TiSnPtS6 [No. 146], (0001) in-plane biaxial strain of -1.2%; rVV10; E_strained − E_unstrained 2.541 meV atom⁻¹; mean in-plane normal stress in the tension-positive convention -1.602 GPa
PtZnC4N4 [No. 132]; r2SCAN+D3(BJ); wavenumber of the lowest-lying optical phonon at the Brillouin zone centre (negative if imaginary) 35.18 cm-1; direction-averaged optical dielectric constant 2.708; long-wavelength index of refraction (isotropic average) 1.646; linear birefringence (e-ray index minus o-ray index) 0.149